DFT results

* lead zirconate titanate 50/50 (space group R3m), potassium interstitial: HSE06 (remark: this charge state isn't settled) distance from the K atom to its nearest neighbour, O (charge +1) 2.37 Å, distance from the K atom to its nearest neighbour, O (charge 0) 2.40 Å, distance from the K atom to its nearest neighbour, O (charge -3) 2.51 Å